compound & symmetry & case & functional & result \\
\hline
Mg$_{2}$Cd$_{3}$Se$_{3}$Te$_{2}$ & Cm & neutral vacancy on the Te sublattice (next to 1 Cd and 3 Mg), 30-atom cell, from the pure elements & PBEsol & formation energy 2.73 eV \\
Ag$_{2}$Al & P2$_{1}$/m & - & LDA & DOS within ~0.2 eV of E$_{F}$ 0.273 states/eV per atom \\
Hf2TaS4Se2 & P-1 & - & r2SCAN+D3(BJ) & DOS within ~0.4 eV of E$_{F}$ 0.290 states/eV per atom \\
SnGeSe$_{4}$ & P2$_{1}$/m & two-dimensional (2D) nanosheet, 2 layers & BEEF-vdW & electron affinity 5.78 eV \\
Ru$_{2}$RhCoAl$_{4}$(11$\bar{2}$0) & R3m & 8.3 Å film & PBEsol & work function Φ 4.81 eV \\
Ga$_{8}$P$_{3}$As$_{5}$ & Cm & neutral vacancy on the As sublattice (site 5 of 5), 32-atom cell & r2SCAN & average outward relaxation of the first-neighbor shell around the defect -0.138 Å; maximum host-atom displacement 0.506 Å \\
CsLiCu$_{2}$Br$_{4}$(010) & I222 & 12.5 Å film & HISS+SOC & electron affinity 2.49 eV \\
Ir8Cu & I4/mmm & (110) surface, 11.4 Å film & r2SCAN & nearest-neighbor distance averaged over all atoms 2.635 Å; film thickness (nucleus to nucleus) 9.374 Å; smallest interatomic separation 2.613 Å \\
La$_{3}$AuAl$_{3}$Si$_{2}$(10$\bar{1}$0) & P$\bar{6}$2m & 12.5 Å film & mBEEF & work function Φ 2.53 eV \\
Na$_{2}$TlPO$_{4}$ & I$\bar{4}$2m & N at the O position, 1 in 16 & DD-RSH-CAM & calculated energy separation between the highest filled and lowest empty states 3.584 eV; net spin magnetisation per cell 1 μ_B; largest atomic spin magnetic moment 0.523 μ_B \\
NbV2Mo & P4/mmm & (110) surface, 8.7 Å film & HSE06 & calculated band gap E$_{g}$ 0.00 eV \\
Ni$_{2}$CuAl & R$\bar{3}$m & Ag at the Ni position (next to 3 Al and 9 Ni), 6.25% Ag & r2SCAN & lattice constant a 2.614 Å; unit cell dimension c 48.26 Å; average of the 12 shortest interatomic distances from the doping site 2.596 Å; per-atom volume change ΔV/V$_{0}$ 2.199 % \\